According to GLLB-SC, a sheet of monoclinic GaTe [C2/m] (1 layer) has an electron effective mass of 0.32 electron masses.
According to PBEsol+D3(BJ), BiSeI [P21/m] has an electron effective mass of 0.23 electron masses.
According to r2SCAN+rVV10, tetragonal PbFAt [P4/nmm, #129] has an electron effective mass of 0.35 electron masses.
At the PBEsol level, hexagonal LaSiO₃F [P-62m, #189] shows an electron effective mass of 0.50 electron masses.
At the LAK level, cubic SnSiO₄ [F-43m, #216] shows an electron effective mass of 0.51 electron masses.
According to r2SCAN+D3(BJ), orthorhombic InScY₂N₄ [Pmm2, #25] has an electron effective mass of 0.31 electron masses.
According to r2SCAN+D3(BJ), a two-dimensional structure of orthorhombic GaAuTe₂ [Ibam, #72] (2 layers thick) has an electron effective mass of 0.17 electron masses.
At the PBEsol level, Sr8S2Te5Se [Immm] shows an electron effective mass of 0.34 electron masses.
According to PBEsol, orthorhombic Li₃K₂CsSe₃O₁₂ [Imm2, #44] (remark: doubtful: the cell's symmetry or starting geometry may have kept it from a lower structure) has an electron effective mass of 0.67 electron masses.
At the PBEsol level, rhombohedral ZnK₄AsP [R3m, #160] shows an electron effective mass of 0.25 electron masses.
According to rVV10, a two-dimensional structure of monoclinic Sn₂ZrS₄Se₂ [C2/m, #12] (2 layers thick) has an electron effective mass of 0.77 electron masses.
According to PBEsol, cubic MnNaKH₆ [F-43m, #216] has an electron effective mass of 2.24 electron masses.